PBEsol predicts that antimony-site tellurium (next to 2 Ga and 2 In) in orthorhombic indium gallium aluminum antimonide (InGa<sub>2</sub>AlSb<sub>4</sub>) (Pmm2) (1 in 16) (remark: doubtful) has a ΔE<sub>sub</sub> of 0.15 eV.
PET-OMAD-S (machine-learned potential) predicts that selenium-site phosphorus (site 2 of 3) in trigonal Zn<sub>2</sub>SeTe (P3m1) (1 in 9) has a ΔE<sub>sub</sub> of 1.35 eV.
r2SCAN predicts that potassium-site calcium in orthorhombic potassium magnesium phosphide (KMgP) (Cmme) (under -4.5% of biaxial strain in the (110) plane (on the ordered crystal's own axes), 1 in 8) has a ΔE<sub>sub</sub> of 0.91 eV.
MACE-MPA-0 (machine-learned potential) predicts that calcium-site silver in tetragonal calcium indium oxide (I4<sub>1</sub>/amd) (1 in 4) has a ΔE<sub>sub</sub> of 6.29 eV.
PBEsol gives Hg substituting for In in InGa3As4 (Amm2) (1 in 4) (remark: doubtful: it includes the strain energy of another functional's geometry) a ΔE<sub>sub</sub> of 1.10 eV.
r2SCAN predicts that oxygen-site nitrogen (3-fold site) in monoclinic NBT (C2/m) (1 in 18) (remark: doubtful: it includes the strain energy of another functional's geometry) has a ΔE<sub>sub</sub> of 5.07 eV.
SevenNet-l3i5 (machine-learned potential) gives copper-site cadmium in tetragonal intermetallic PtCuAl<sub>4</sub> (P4/mmm) (1 in 4) a ΔE<sub>sub</sub> of 0.79 eV.
PBE+D3 gives Br substituting for Te in a sheet of GaTe (1 in 18) (remark: doubtful: it includes the strain energy of another functional's geometry) a ΔE<sub>sub</sub> of 0.21 eV.